Calculated properties

formula & symmetry & theory & result \\
\hline
BaBi2Ta2O9 & I4/mmm & r²SCAN shifted to the HSE06 gap & lowest photon energy with direct absorption coefficient α_dir ≥ 1 μm⁻¹ 4.25 eV; calculated absorption threshold measured from the band-gap energy 0.72 eV; lowest photon energy with direct absorption coefficient α_dir ≥ 10 μm⁻¹ 4.89 eV; α at 589 nm (direct transitions only) 0.00 per μm; theoretical maximum power conversion efficiency of a 0.5 μm thick solar cell from direct absorption 0.0 % \\
Ba₂LaCu₆ & #191 & r2SCAN meta-GGA & D(E_F) 0.62 per eV per atom \\
SrZnCmRuO₆ & #7 & r2SCAN meta-GGA & formation enthalpy -2.32 eV/atom \\
Fr₅AuH₄ & #71 & r²SCAN+rVV10 & average volume of francium atoms by Bader partitioning 46.8 Å³; average volume of gold atoms by Bader partitioning 44.7 Å³; average volume of hydrogen atoms by Bader partitioning 20.8 Å³ \\